First-principles data

Calculations on Co5Pd [P4/mmm] (+3% biaxial strain in the (110) plane) with GGA-PBEsol yield an a of 2.532 angstrom, a c of 10.70 angstrom, a mass per unit volume of 9.731 g/cm3, a mean distance to the closest neighbouring atom of 2.431 angstrom, a minimum first-shell distance around Pd of 2.532 angstrom and a distance from Pd to its farthest first-shell neighbor of 2.700 angstrom.
With GGA-PBEsol, we obtain for FeWSe4 [P2/c] a N(E) within ~0.4 eV of EF of 0.580 states/eV per atom.